Calculated properties

PBE0-D3(BJ)//ωB97X-D3(BJ) run on the gas-phase oxidative addition RhCl(PF3) + H2 → RhH2Cl(PF3) (remark: the same calculation in ωB97M-V missed its lab check on transition metals' reaction enthalpies) finished: enthalpy change from reactants to products at 298 K = -123.4 kJ/mol
PW6B95-D3(BJ)//ωB97X-D3(BJ) run on ligand-exchange pathway from MoO2Br2 + Al(CH3)2Cl to MoO2BrCl + Al(CH3)2Br in the gas phase (remark: not checked against measurements) finished: enthalpy change from reactants to products at 298 K = 6.7 kJ/mol
ωB97M(2)//PBE0-D3(BJ) run on gas-phase reaction SiH2Cl2 + HF → SiHFCl2 + H2 finished: reaction enthalpy change, ΔH_rxn (298 K) = -129.9 kJ/mol
ωB97M-V//ωB97X-D3(BJ) run on gas-phase reaction HfI4 + Si(OH)(CH3)(OSiH3)2 → Hf(OSi(CH3)(OSiH3)2)I3 + HI, second reactant: a molecular model of a silanol beside a methyl; surface modeled: a low-k organosilicate (remark: not checked against measurements) finished: enthalpy change from reactants to products at 298 K = -46.8 kJ/mol, reaction Gibbs energy ΔrG at 100 °C and 1 bar = -31.5 kJ/mol, reaction Gibbs energy ΔrG at 200 °C and 1 bar = -27.3 kJ/mol, reaction Gibbs energy ΔrG at 300 °C and 1 bar = -23.0 kJ/mol, reaction Gibbs energy ΔrG at 400 °C and 1 bar = -18.9 kJ/mol
optB88-vdW//PBE0-D3(BJ) run on gas-phase reaction SiH2F2 → SiHF + HF (remark: not checked against measurements) finished: molar enthalpy of reaction at 298 K = 332.1 kJ/mol
r2SCAN-D4//ωB97X-D3(BJ) run on ligand-exchange pathway from WF6 + Zn(C2H5)2 to W(C2H5)F5 + Zn(C2H5)F in the gas phase (remark: not checked against measurements) finished: enthalpy change from reactants to products at 298 K = 45.3 kJ/mol
PBE0-D3(BJ)//ωB97X-D3(BJ) run on the gas-phase protolysis MoO2F2 + HCl → MoO2ClF + HF (remark: the same calculation in ωB97M-V missed its lab check on transition metals' reaction enthalpies) finished: enthalpy change from reactants to products at 298 K = -3.8 kJ/mol
PW6B95-D3(BJ)//ωB97X-D3(BJ) run on the gas-phase reaction HfCl4 + cyclo[OSiH2OSiH2OSiH2OSiH2] → Hf(OSiH2OSiH2OSiH2OSiH2Cl)Cl3, second reactant: a molecular model of a siloxane ring of four Si; surface modeled: silica (remark: not checked against measurements; the new group bends back onto the metal, which a surface may not allow) finished: enthalpy change from reactants to products at 298 K = -28.9 kJ/mol
r2SCAN-D4//PBE0-D3(BJ) run on gas-phase reaction Sb(NMe2)3 → SbH(NMe2)2 + MeN=CH2 (remark: not checked against measurements) finished: reaction enthalpy change, ΔH_rxn (298 K) = 113.1 kJ/mol
ωB97M(2)//PBE0-D3(BJ) run on gas-phase reaction SiCl(CH3)3 → C2H6 + SiClCH3 (remark: not checked against measurements) finished: molar enthalpy of reaction at 298 K = 247.8 kJ/mol
CCSD(T)//PBE0-D3(BJ) run on gas-phase reaction Cu(hfac)(vtms) + H2 → CuH(vtms) + Hhfac, hfac: hexafluoroacetylacetonato, vtms: vinyltrimethylsilane (remark: not checked against measurements) finished: reaction enthalpy change, ΔH_rxn (298 K) = 182.2 kJ/mol
ωB97M-V//PBE0-D3(BJ) run on gas-phase reaction Ag(NMe2) → AgH + MeN=CH2 (remark: not checked against measurements) finished: reaction enthalpy change, ΔH_rxn (298 K) = 28.1 kJ/mol, ΔG (298 K, 1 bar) = -14 kJ/mol, ΔG (500 K, 1 bar) = -43 kJ/mol, ΔG (700 K, 1 bar) = -72 kJ/mol
CCSD(T)//ωB97X-D3(BJ) run on gas-phase abstraction reaction of BBr3 with SiCl3 to give BBr2 and SiBrCl3 finished: enthalpy change from reactants to products at 298 K = 28.0 kJ/mol
r2SCAN-D4//ωB97X-D3(BJ) run on gas-phase reaction Zr(N(CH3)2)4 + Si(OH)(NH2)3 → Zr(OSi(NH2)3)(N(CH3)2)3 + HN(CH3)2, second reactant: a molecular model of a silanol on nitride; surface modeled: silicon nitride (remark: not checked against measurements; the new group bends back onto the metal, which a surface may not allow) finished: enthalpy change from reactants to products at 298 K = -84.2 kJ/mol
ωB97M(2)//PBE0-D3(BJ) run on gas-phase reaction TiBr4 + NH3 → TiBr3(NH2) + HBr (remark: not checked against measurements) finished: reaction enthalpy change, ΔH_rxn (298 K) = 73.6 kJ/mol
ωB97M-V//PBE0-D3(BJ) run on gas-phase reaction RuH2(CO)4 → Ru(CO)4 + H2 (remark: not checked against measurements) finished: reaction enthalpy change, ΔH_rxn (298 K) = 118.8 kJ/mol, ΔG (298 K, 1 bar) = 81 kJ/mol, ΔG (500 K, 1 bar) = 56 kJ/mol, ΔG (700 K, 1 bar) = 30 kJ/mol